Calculated properties

| Formula | Space group | Case | Theory | Remark | Result |
|---|---|---|---|---|---|
| adsorbed AlH(CH$_{3}$) on NiAl(110) (mixed Al/Ni termination, Cl precoverage 7.5 nm⁻²) | - | lateral cell area: 0.94 nm² | rev-vdW-DF2 | this method missed its lab check on clean surfaces | E$_{f}$ relative to Al(s) and CH$_{4}$(g) -0.86 eV; adsorption energy penalty vs. the clean surface (positive = weaker binding) -0.37 eV |
| Co | P63/mmc | randomly placed P atoms on Co sites, 12.0 per 100 lattice sites, begun with parallel moments | PBEsol | - | D$_{calc}$ 8.99 g/cm3; volumetric strain with respect to the ideal crystal with an equal number of sites (error bar of at least 0.5 percentage points) -0.3 % |
| the reaction Al(N(CH3)2)(CH3)2* → Al(N(CH3)2)(CH3)* + CH3* on Mo(110) | - | - | harmonic transition-state theory on RPBE//rev-vdW-DF2 | no saddle, as the path falls straight to the products | log10(k$_{rev}$/s⁻¹) at 300 °C, per site at unit coverages 7.5; log10 of the reaction probability per incident gas molecule at 300 °C 0.0 |
| reaction Ti(CH3)Cp2* → Ti(CH3)(Cp)* + (Cp)* on Si-terminated C54-TiSi2(111) | - | - | harmonic transition-state theory on r2SCAN+rVV10//rev-vdW-DF2 | the same calculation in rev-vdW-DF2 missed its lab check on barriers; the surface itself rearranges; a much lower path may exist; DFT didn't follow the whole path | log10(k$_{rev}$/s⁻¹) at 300 °C, per site at unit coverages 3.3 |
| α-cristobalite SiO$_{2}$(101) surface with 4.9 single silanol groups per nm² | - | surface O atom (bonded to Si, and to Hf of the adsorbate; level with the adsorbate-free surface's top heavy atom) beside the adsorbed product of the step O-Hf(MeCp)2(OMe)* + O3 → O-Hf(MeCp)(OMe)(MeCpO3)* (earlier: Hf(MeCp)2Me(OMe) binds at O-H and loses Me as CH4), adsorbed at a surface density of 0.61 × 10¹⁴ per cm² | r2SCAN+rVV10 | the product may have lower forms | bond distance R(O–Si) 1.60 Å; surface–adsorbate O–Hf bond length 1.96 Å |
| amorphous gallium-zinc oxide (1:2 Ga:Zn) | - | O atom (bonded to 1 Ga and 3 Zn at 1.85 to 2.06 Å), defect-free, melt-quenched sample 2 | r2SCAN with semicore states | such values missed their lab check; a learned potential made the glass | C_Q(¹⁷O) -3.74 MHz |
| the reaction CH2NH* → CH2N* + H* on Si-terminated tetragonal WSi2(112) | - | - | rev-vdW-DF2 | not checked against measurements | reaction energy relative to isolated adsorbed species, without coadsorbate interactions -0.29 eV |
| loss of NH$_{2}$ from CrO$_{2}$Cl(NH$_{2}$) to give CrO$_{2}$Cl in the gas phase | - | - | B2GP-PLYP-D3(BJ)//ωB97X-D3(BJ) | not checked against measurements; the double hybrid and the other functionals disagree; spin-contaminated | bond dissociation energy D_0 6.10 eV |
| Si(OEt)4 adsorbed on TiN(111), with a full layer of NH in the places of the next N | - | adsorbed without dissociation, 0.68/nm² | r2SCAN+rVV10 | an idealized termination | shortest adsorbate-surface O(ads)···H(surf) contact (non-bonded) 2.39 Å |
| CH$_{3}$O-covered Si-terminated Mo$_{5}$Si$_{3}$(110) | - | lateral cell area: 1.01 nm² | rev-vdW-DF2 | not checked against measurements; the surface itself rearranges; at best metastable in rev-vdW-DF2; may be far too high, as forms that rebuild the surface were set aside | mean formation energy per adsorbate at 13.9 per nm², referenced to CH$_{4}$(g), H$_{2}$O(g) and H$_{2}$(g) 1.24 eV |
| ZrCl$_{4}$ on an unpassivated Si$_{0.5}$Ge$_{0.5}$(100) film surface, buckled dimers, primitive (2×2) reconstruction | - | adsorbed without dissociation, 0.82/nm² | r2SCAN+rVV10 | one random arrangement of the alloy | surface deformation energy 0.52 eV; energy cost of distorting the adsorbate from its free geometry to its adsorbed geometry 1.68 eV; adsorbate-surface interaction energy relative to the deformed fragments -3.81 eV; nonlocal vdW term of the adsorption energy -0.42 eV; adsorption ΔZPE 0.02 eV; highest harmonic wavenumber of the adsorbate 384 cm⁻¹ |
| amorphous In-Ga-Zn oxide (In:Ga:Zn = 1:1:2) | - | In atom (neighbours O at 2.05, 2.09, 2.11, 2.14 and 2.20 Å; nearest metal Zn at 2.95 Å), defect-free, quenched sample 5 | HSE06 ΔSCF on r2SCAN geometries | not checked against measurements; a learned potential made the glass | E$_{B}$(In 3d) − ⟨E$_{B}$(In 3d, defect-free film)⟩ -0.01 eV |